DFT results

formula & symmetry & case & theory & remark & result \\
\hline
SnFe$_{3}$Ge$_{2}$ & P6/mmm & -0.5% uniaxial strain along [11-20] & LDA & - & net magnetic moment μ 0.61 μ_B/atom \\
VRuNi2 & P4/mmm & - & MACE-MPA-0 (machine-learned potential) & - & G$_{VRH}$ 119.4 GPa; polycrystalline Young's modulus (Hill) 305.8 GPa; elastic modulus C$_{11}$ 337.8 GPa; elastic modulus C$_{12}$ 195.2 GPa; elastic modulus C$_{13}$ 164.2 GPa; elastic modulus C$_{33}$ 369.4 GPa \\
CsRbMg$_{2}$Bi$_{2}$ & P4mm & - & MACE-MPA-0 (machine-learned potential) & without LO-TO splitting & highest-frequency Γ mode without LO–TO splitting 210 1/cm \\
ZrTe$_{2}$ & R$\bar{3}$m & -1% biaxial strain in the (0001) plane & HSE06+D3(BJ) & without LO-TO splitting & highest-frequency Γ mode without LO–TO splitting 238 1/cm \\
NiAuSn & I4/mmm & - & SevenNet-0 (machine-learned potential) & - & lowest q = 0 optical phonon frequency ν$_{opt}$ (minus sign if imaginary) 38.81 1/cm \\
CsTcF6 & Fm-3m & - & r2SCAN & doubtful & ⟨d$_{NN}$⟩ (Cs site, 6-fold coordination) 3.006 Å \\
Si$_{4}$C$_{3}$Ge & Pmm2 & at 12 GPa & SevenNet-0 (machine-learned potential) & without LO-TO splitting & highest-frequency Γ mode without LO–TO splitting 762 1/cm \\
ScAlN2 & I41/amd & -4.5% biaxial strain in the (110) plane & mBEEF & - & atomic volume 9.4 Å^3/atom \\
Heusler FeCo$_{2}$Ge & - & - & r2SCAN & - & atomic volume 11.6 Å^3/atom \\
Na3VH6 & R-3 & - & PET-OMat-S (machine-learned potential) & - & atomic volume 12.0 Å^3/atom \\
Cs$_{2}$RbIrCl$_{6}$ & Fm$\bar{3}$m & - & vdW-DF-cx & - & formation enthalpy -1.84 eV/atom \\
Zn$_{2}$SnSiO$_{6}$ & R3 & +2.4% biaxial strain in the (11-20) plane & r2SCAN & - & lowest q = 0 optical phonon frequency ν$_{opt}$ (minus sign if imaginary) 93.61 1/cm; average electronic part of the relative permittivity 4.122; polarization-averaged long-wavelength refractive index 2.030 \\